Simulation summary

the reaction Mo((CH3)3CN)(N(CH3)2)* → Mo((CH3)3CN)* + N(CH3)2* on Mo(110) by r2SCAN+rVV10//rev-vdW-DF2 (remark: this method puts whole depositions too far uphill; a bond is so stretched that an adsorbate may be little more than its pieces; a ligand is bound by another atom than usual) => reaction energy at infinite separation of the adsorbed species -0.10 eV
hydroxylated ZrO$_2$(-111) in the monoclinic phase, with 4.5 bridging OH/nm², reaction HfCp2Cl2 → Hf(C5H5)2Cl* + Cl* (HfCp2Cl2 = dichlorobis(cyclopentadienyl)hafnium), 1.33 nm² of surface per supercell by ωB97M-V//r2SCAN+rVV10 (remark: not checked against measurements) => annealed-surface reaction energy, separated reactants to adsorbed products -2.10 eV
hydrogenated amorphous silicon carbonitride (a-SiCN:H, 21 at.% H, Si$_{46}$N$_{32}$C$_{26}$H$_{28}$ cell), reaction Si-C + HF → Si-F + H-C of one molecule with one Si-C bond, single typical site: bond length 1.91 Å, Si under attack with 2 N and 2 C neighbors, departing C with 1 H and 3 Si neighbors and angles to the bond of 97°, 112° and 127° by PBE0-D3(BJ) on r2SCAN+rVV10 geometries (remark: the same calculation in r2SCAN+rVV10 missed its lab check on reaction energies; the glass is a bond-switching model; this glass's gap and easiest reactions may be those of defects) => reaction energy relative to the gas-phase molecule and the pristine glass (negative = exothermic) 0.50 eV
CH$_3$CH(CH)NC(CH$_3$)NCH(CH$_3$)CH$_3$* dissociation to CH$_3$CH(CH)NC(CH$_3$)NCH(CH$_2$)CH$_3$* + H* at the (0001) surface of cobalt by r2SCAN+rVV10//rev-vdW-DF2 (remark: not checked against measurements; its magnetic state may differ from rev-vdW-DF2's) => reaction energy at infinite separation of the adsorbed species -0.07 eV
CH$_3$C* → CH$_2$C* + H* on the Si/Ti-terminated C54-TiSi$_2$(131) surface (lattice parameters a < b < c) by rev-vdW-DF2 (remark: not checked against measurements) => reaction energy at infinite separation of the adsorbed species 0.15 eV
vitreous SiO$_2$, reaction Si-O + NH3 → Si-NH2 + H-O of one molecule with one Si-O bond, one site chosen for a low-lying TS, d(Si–O) = 1.63 Å, ∠Si–O–Si = 143°, 4 O on the attacked Si, 2 Si on the leaving O by rev-vdW-DF2 on r2SCAN+rVV10 geometries (remark: the same calculation in r2SCAN+rVV10 missed its lab check on reaction energies; a learned potential made the glass) => reaction energy relative to the gas-phase molecule and the pristine glass (negative = exothermic) -0.21 eV
CH$_3$OH* → CH$_3$O* + H* on the Mo/N-terminated β-Mo$_2$N(001) surface by RPBE//rev-vdW-DF2 (remark: not checked against measurements) => reaction energy at infinite separation of the adsorbed species -0.58 eV
CH$_3$C(C)C(C)CH* → CH$_3$CC* + CHCC* on Ru(10-11) by optB88-vdW//rev-vdW-DF2 (remark: not checked against measurements) => reaction energy at infinite separation of the adsorbed species -0.39 eV
the reaction Ni(Me-amd)2* + H* → Ni(Me-amd)* + HMe-amd* on Ni/Si-terminated NiSi(111), HMe-amd: N,N'-dimethylacetamidine, Me-amd: N,N'-dimethylacetamidinate by optB88-vdW//rev-vdW-DF2 (remark: this method puts whole depositions too far uphill) => reaction energy at infinite separation of the adsorbed species -0.79 eV
elementary step TaBr$_3$* → TaBr$_2$* + Br* on the N-terminated (10-11) surface of ε-phase TaN by r2SCAN+rVV10//rev-vdW-DF2 (remark: this method puts whole depositions too far uphill) => reaction energy at infinite separation of the adsorbed species -0.39 eV
the reaction Ti(CH3CH(CH3)O)3(NH3)* → Ti(CH3CH(CH3)O)2(NH3)* + CH3CH(CH3)O* on N/Ti-terminated TiN(100) by optB88-vdW//rev-vdW-DF2 (remark: this method puts whole depositions too far uphill) => reaction energy at infinite separation of the adsorbed species 0.99 eV
OSiO* → SiO* + O* on the Al-terminated Al$_3$Ta(110) surface by r2SCAN+rVV10//rev-vdW-DF2 (remark: not checked against measurements) => reaction energy at infinite separation of the adsorbed species 0.78 eV
amorphous H$_{12}$Si$_{108}$ (a-Si:H, 10 at.% H), reaction Si-H + H2O → Si-OH + H2 of one molecule with one Si-H bond, site-averaged over 3 representative bonds by r2SCAN+rVV10 (remark: this method missed its lab check on reaction energies; a learned potential made the glass; some cells of the glass have a lower form) => reaction energy E$_{rxn}$ (w.r.t. the isolated molecule and bare glass, by-product outgassed, negative if downhill) -0.60 eV
SiH$_2$* dissociation to SiH* + H* at the (110) surface of tungsten by RPBE//rev-vdW-DF2 (remark: not checked against measurements) => reaction energy at infinite separation of the adsorbed species -0.44 eV
*AlCl₂I → *AlCl₂ + *I on theta-CuAl₂(001) (Al-terminated) by rev-vdW-DF2 (remark: this method puts whole depositions too far uphill) => reaction energy at infinite separation of the adsorbed species 0.03 eV
Al(CH₂CHCH₂)Cl₂(ads) → AlCl₂(ads) + CH₂CHCH₂(ads) on mixed-terminated (Al/Rh) RhAl(110) by r2SCAN+rVV10//rev-vdW-DF2 (remark: this method puts whole depositions too far uphill) => reaction energy at infinite separation of the adsorbed species -0.30 eV